Calculated properties

[r2SCAN+rVV10] InF (space group Pnma, orthorhombic): atomic volume = 18.9 Å3/atom
[DFT-r2SCAN] Nb2Co2In (space group Cmmm): atomic volume = 16.0 Å3/atom
[DFT-r2SCAN] MnRuIrSi (space group F4̄3m, cubic): atomic volume = 13.1 Å3/atom
[r2SCAN+rVV10] SrPb₅Te₆ (space group C2/m, monoclinic): atomic volume = 34.8 Å3/atom
[DFT-r2SCAN] Fr₃ZnF₆ (space group Fm3̄m, cubic): atomic volume = 21.6 Å3/atom
[r2SCAN+rVV10] C₈H₇BrO₄ (space group P2₁/c, monoclinic): atomic volume = 10.4 Å3/atom
[DFT-r2SCAN] Rb₃Hg₂F₇ (space group I4/mmm, tetragonal): atomic volume = 19.7 Å3/atom
[DFT-r2SCAN] La2Pd4Ga3Bi (space group P-4m2): atomic volume = 20.9 Å3/atom
[DFT-r2SCAN] ZrTiO4 (space group Cmmm): atomic volume = 11.6 Å3/atom
[DFT-r2SCAN] ordered Mg₀.₂Zn₀.₈Au (space group P4/mmm, tetragonal): atomic volume = 16.0 Å3/atom
[r2SCAN+U] RbK₂PuBr₆ (space group P2₁/c, monoclinic): atomic volume = 38.6 Å3/atom
[r2SCAN+rVV10] Tl2SrBe2F8 (space group C2): atomic volume = 14.2 Å3/atom
[DFT-r2SCAN] La₄PtGa₃ (space group Pmm2, orthorhombic): atomic volume = 27.2 Å3/atom
[r2SCAN+U] Cs3TlPu2Cl9 (space group C2/m): atomic volume = 37.0 Å3/atom
[r2SCAN+U] MgFeP₄O₁₂ (space group C2/c, monoclinic): atomic volume = 12.0 Å3/atom
[DFT-r2SCAN] Ag5CuSe4 (space group Immm): atomic volume = 20.6 Å3/atom